First-principles data

According to r²SCAN, V_Ga near the interface of SiO2 with the (1-100) face of GaN (4.3 Å into the GaN from interface 2, site bonded to 4 N) (remark: one site in one model; the defect moves or rebonds away from this site; the same calculation in HSE06 missed its lab check) has an effective correlation energy U (charge 0) of 0.89 eV.

At the harmonic transition-state theory on r2SCAN+rVV10//rev-vdW-DF2 level, the reaction PH* → H* + P* on Rh(100) (remark: the same calculation in rev-vdW-DF2 missed its lab check on barriers; the saddle is mainly another motion than the bond's breaking) shows a log10 of the forward rate constant in s⁻¹ (200 °C) of 6.9, a log10 of the forward rate constant in s⁻¹ (300 °C) of 8.1, a log10 of the forward rate constant in s⁻¹ (400 °C) of 8.8 and a log10 of the backward rate constant in s⁻¹ (300 °C, per site at unit coverages) of 3.6.

According to rev-vdW-DF2, the reaction Ru(cymene)(chd)* → Ru(chd)* + cymene* on Ru(10-15) precovered with 5.9 NH per nm² (1.69 nm² cell, chd: 1,3-cyclohexadiene, cymene: p-cymene) (remark: this method missed its lab check on clean surfaces' barriers; the layer rearranges into a higher form than its reference, and a lower one may exist; an adsorbate's ring lies on the surface, and has nearly left its metal; an adsorbed state may be short-lived; the barrier may be far too high, as the path may not begin at the reactant's lowest pose; the search may have missed a lower arrangement of the layer) has an activation barrier from the adsorbed reactant of 1.16 eV.

At the HSE level, substitutional Os on the Ti site (Os_{Ti}) in rutile (titanium dioxide) (charge +2, spin 1, about C2h symmetry, nucleus: Os with 6 O at 1.87 to 1.95 Å, part of the defect and with the most spin) shows a net spin on the atom (in its Voronoi cell) of 1.328 electrons, a net s spin on the atom (in its PAW sphere) of 0.073 electrons, a net p spin on the atom (in its PAW sphere) of 0.011 electrons, a net d spin on the atom (in its PAW sphere) of 1.360 electrons and a net f spin on the atom (in its PAW sphere) of -0.017 electrons.

According to r²SCAN, an O atom (bonded to 3 Ga at 1.87 to 1.92 Å) in amorphous Ga-Zn oxide (Ga:Zn = 1:5) (defect-free, quenched sample 7) (remark: such values missed their lab check; a learned potential made the glass) has a quadrupole coupling C_Q of ¹⁷O of 4.42 MHz and a field-gradient asymmetry η of 0.44.

According to ωB97M-V/SMD//B3LYP-D4, the cleavage of the Ge–O bond by aqueous HF2⁻ in the Ge(OH)F2-OGe(OH)3 cluster model of GeO2 (microsolvated by 3 extra waters, 1 mol/L etchant, associative route, not the most favorable path found) (remark: this method missed its lab check) has a Gibbs energy barrier at 25 °C (largest rise from the reactants or any minimum reached first) of 39.0 kJ/mol.

At the r2SCAN+rVV10 level, a bilayer of H-MoSeTe (Se-Mo-Te from the bottom) on H-MoSeTe (Te-Mo-Se from the bottom) sliding from AbA BcB to AbA CaC stacking (sites lettered from the bottom, anions in capitals) (remark: not checked against measurements) shows a lattice constant (fixed at the lone layer's) of 3.418 Å, a magnitude of the electrostatic potential step across a lone H-MoSeTe layer on this lattice of 0.788 V, a change in the electrostatic potential step (vacuum above minus below) of 135.0 mV, a switchable 2D polarization (half the magnitude of the change in the vertical dipole per area) of 0.598 pC/m, an interlayer binding energy of 21.89 meV/Å² and a sliding barrier of 18.26 meV per unit cell.

According to r2SCAN+rVV10, the band of the antisymmetric Ir-C stretch of CH bonded to two C and Ir (mixed with the skeletal bend at CH bonded to two C and Ir; rock of CH2 bonded to two C; the higher in wavenumber of 2 such; 2 modes per cell) at the reacting site after the step O-H* + Ir(EtCp)(cod) → O-Ir(cod)* + EtCpH (cod = 1,5-cyclooctadiene) on (101) surface of α-cristobalite SiO2 with 4.9 Q³ silanols/nm² (cell covering 1.6 square nanometres) (remark: the product may have lower forms) has a mean length of the stretching bonds of 2.070 Å, a Cartesian force constant between the bond's two atoms (along the bond) of 9.8 eV/Å² and a share of the named motion in the band of 38 %.

According to HSE06-D3(BJ)//r2SCAN+rVV10 with a ωB97M-V cluster correction, the etch step (*Ge)SiCl3 + H(g) → *Ge• + SiHCl3(g) (H• breaking the last Si-Ge back bond, from the Si side) on Ge(111), with one H on each top Ge atom (1.25 nm² cell) (remark: r2SCAN+rVV10 missed its lab check on barriers; no saddle was found; semilocal DFT tends to lower or remove radicals' barriers) has an overall barrier (largest rise from any state to a later one, desorption included) of 0.43 eV.

According to r²SCAN, the S-S pair (S_{C}–S_{C}) in carbon (space group Fd-3m) (charge state -2) (remark: such values missed their lab check; one k-point can split like atoms by about 0.3 eV) has an initial-state C 1s binding-energy shift from the perfect crystal (mean over 2 atoms 1.4 Å from the defect's centre) of -3.92 eV, an initial-state C 1s binding-energy shift from the perfect crystal (one atom 1.8 Å from the defect's centre) of -2.04 eV, an initial-state C 1s binding-energy shift from the perfect crystal (one atom 2.3 Å from the defect's centre) of -2.14 eV, an initial-state C 1s binding-energy shift from the perfect crystal (mean over 2 atoms 2.4 Å from the defect's centre) of -2.06 eV, an initial-state C 1s binding-energy shift from the perfect crystal (one atom 2.5 Å from the defect's centre) of -1.56 eV and an initial-state C 1s binding-energy shift from the perfect crystal (mean over 2 atoms 2.6 Å from the defect's centre) of -1.81 eV.

According to ωB97M-V/C-PCM//B3LYP-D4, the cleavage of the Ge–O bond by aqueous HF2⁻ in the Ge(OH)3-OGe(OH)3 cluster model of GeO2 (extra explicit waters: 4, etchant: 1 M, mechanism: associative) (remark: this method missed its lab check; the change with temperature is unreliable) has a log10 of the Eyring rate per bond in s⁻¹ (80 °C, 1 mol/L of etchant) of 8.0.

At the RPBE level, Pd (space group Fm-3m) (in shear on (111) along [-1-12], other stresses relaxed) (remark: past the first instability in r2SCAN) shows a true shear stress (at 10.5% shear strain) of 3.36 GPa, a true shear stress (at 14% shear strain) of 4.48 GPa, a true shear stress (at 17.5% shear strain) of 5.34 GPa, a true shear stress (at 21% shear strain) of 5.83 GPa, a true shear stress (at 24.5% shear strain) of 6.06 GPa and a true shear stress (at 28% shear strain) of 6.12 GPa.

According to r2SCAN+rVV10, an O atom (in C3H5O2; bonded to C, and to Zr of the surface; one of 2 alike) of reacted EtCOOH (split into C3H5O2 (on Zr) and H (on O)) on clean monoclinic ZrO2(-111) slab (θ = 0.75 nm⁻²) (remark: other products may be lower) has a bond length O-C of 1.26 Å, a bond length O-Zr (to the surface) of 2.18 Å and a height above the adsorbate-free surface's top heavy atom of 0.9 Å.

According to rev-vdW-DF2, the reaction TiF* + H* → Ti* + HF* on Si/Ti-terminated Ti5Si3(0001) (remark: this method puts whole depositions too far uphill; the program warned about an electronic state) has a reaction energy (each species adsorbed separately) of 3.10 eV.

According to PW6B95-D3(BJ)//ωB97X-D3(BJ), the bimolecular oxidative-addition reaction between Ir(CH2CHCH2)(CO)2(g) and SiH2Cl2(g) producing Ir(CH2CHCH2)(SiH2Cl)Cl(CO)2(g) (remark: the same calculation in ωB97M-V missed its lab check on transition metals' reaction enthalpies; the path may end in a higher isomer of the product) has a reaction enthalpy at 298 K of -29.1 kJ/mol.

According to HISS, near-interfacial V_O in model 2 of an amorphous HfO2/SiO2 bilayer, both layers amorphous (0.3 Å into the a-HfO2 from interface 1) (remark: one site in one model; a metastable level in HSE06; a lower structure may be missing; the same calculation in HSE06 missed its lab check) has a transition level above valence band of amorphous HfO2 (+2/+1) of 4.92 eV.

According to ωB97X-D3(BJ), the product complex of the gas-phase abstraction Co(acac)2 + NH2 → Co(CH3C(O)CHC(CH2)O)(acac) + NH3 (quintet; acac: acetylacetonate) has an entropy at 298 K and 1 bar relative to the separated reactants of -120.7 J/(mol K), a Co-N distance (additional bond between the two reactants) of 2.13 Å, a Co-N Mayer bond order (additional bond between the two reactants) of 0.37, a total Hirshfeld charge on the first reactant's atoms of -0.09 e and a net spin population on the first reactant's atoms of 3.95.

At the HSE level, substitutional Cd on the Y site (Cd_{Y}) in Al3YN4 (space group Cm) (alloy with ordered site occupancies) (remark: this charge state isn't settled) shows a distance from the Cd atom to its nearest neighbour, N (charge -1) of 2.14 Å and a displacement of the Cd atom from the lattice site (charge -1) of 0.08 Å.

At the GGA-PBEsol level, the band of the O-H stretch of hydrogen-bonded OH bonded to two Hf (one mode per cell) at the reacting site before the step N-H* + SiMe3(NMe2) → N-SiMe3* + HNMe2 on aminated monoclinic HfO2(001) with 3.8 bridging NH2 and 3.8 bridging OH per square nanometre (cell covering 1.1 square nanometres) (remark: not checked against measurements) shows an infrared intensity (per cell, field normal to the surface) of 1.2 km/mol.

At the binary-encounter-Bethe (BEB) theory on G0W0 levels//ωB97X-D3(BJ) level, gaseous NiFCl (name: chlorofluoronickel) (remark: not checked against measurements) shows a total electron-impact ionization cross section at 200 eV of 6.54 Å², a total electron-impact ionization cross section at 500 eV of 4.37 Å² and a total electron-impact ionization cross section at 1000 eV of 2.82 Å².

At the DD-RSH-CAM level, an interstitial Ag atom (Ag_{i}) in rutile germanium dioxide shows a distance from the Ag atom to its nearest neighbour, O (charge +3) of 1.85 Å, a distance from the Ag atom to its nearest neighbour, O (charge +2) of 1.95 Å and a distance from the Ag atom to its nearest neighbour, O (charge +1) of 2.10 Å.

According to ωB97M-V//r2SCAN+rVV10, the etch reaction 1/2 Sc2O3(s) + 3 Hhfac(g) → Sc(hfac)3(g) + 1.5 H2O(g) of bulk solid phase of Sc2O3 (space group Ia-3) (remark: only r2SCAN+rVV10 has a lab check's verdict; the last uptake includes an O atom's return to its site) has an overall reaction energy per atom removed of -0.57 eV.

According to harmonic transition-state theory on optB88-vdW//rev-vdW-DF2, the reaction SiH3N(CH3)2* → N(CH3)2* + SiH3* on Si-terminated PtSi(011) (axes b < a < c) precovered with 6.3 Cl per nm² (1.58 nm² of surface per periodic cell) (remark: the same calculation in rev-vdW-DF2 missed its lab check on clean surfaces' barriers; the surface itself rearranges; may be too fast, as any rise to the separated fragments isn't counted) has a log10 of the forward rate constant in s⁻¹ (200 °C) of -2.3, a log10 of the forward rate constant in s⁻¹ (300 °C) of -0.2, a log10 of the forward rate constant in s⁻¹ (400 °C) of 1.4 and a log10 of the reaction probability per collision from the gas (300 °C, if the layer doesn't block it) of -12.7.

At the r²SCAN level, Fe on Ga's site next to Si on Ga's site in wurtzite GaN (space group P63mc) (charge 0, C1 symmetry, local vibrational mode: the 5th highest of 8, mostly of atoms other than the defect's Si, in a phonon gap) (remark: its lab check passed, but had no case like this) shows a harmonic wavenumber of 478 cm-1, a harmonic wavenumber (³⁰Si in place of ²⁸Si at the defect's Si) of 477 cm-1 and a harmonic wavenumber (¹⁵N in place of ¹⁴N at an N 1.74 Å from the defect's Si) of 469 cm-1.